a fit to the RPA's screening (on r²SCAN's bands) run on orthorhombic AgMgN (Fddd) finished: range-separation parameter μ = 1.33 Å⁻¹
DFT (r2SCAN) run on cubic MgPd2Al (Fm-3m), treated as non-magnetic finished: formation energy = -0.83 eV per atom
DFT (r2SCAN) run on monoclinic Li8Hg3S7 (C2/m) finished: net magnetization = 0.00 μB per atom
r²SCAN+rVV10 run on triclinic NaAlP8 (P-1) finished: volumetric mass density = 2.55 g/cc, formation energy with respect to competing phases = 58 meV per atom, E_coh = 3.56 eV per atom
DFT (r2SCAN) run on monoclinic U3Ni2P2 (C2/m) finished: V/N = 20.6 Å³/atom
r²SCAN0 run on orthorhombic MgBe2O3 (Cmc21) finished: V/N = 8.0 Å³/atom
DFT (r2SCAN) run on tetragonal Ba2CuOsO6 (I4/mmm) finished: volumetric mass density = 7.77 g/cc, formation energy with respect to competing phases = 10 meV per atom, E_coh = 5.26 eV per atom, DOS at the Fermi level = 0.61 per eV per atom
DFT (r2SCAN) run on fluorite EuF2 finished: volumetric mass density = 6.44 g/cc, formation energy with respect to competing phases = -79 meV per atom, E_coh = 5.40 eV per atom [measured: density = 6.495 g/cm³ (293 K)]
DFT (r2SCAN) run on hexagonal NiSe (P63/mmc) finished: K0 = 96 GPa
DFT-PBE run on hexagonal KLiS (P-6m2) finished: volumetric mass density = 1.85 g/cc, formation energy with respect to competing phases = 67 meV per atom, E_coh = 3.02 eV per atom
DFT (r2SCAN) run on Ca2SiS4 (Ama2) finished: formation energy = -1.73 eV per atom
r²SCAN+rVV10 run on monoclinic AgHg4O4I (Cc) finished: formation energy = -0.36 eV per atom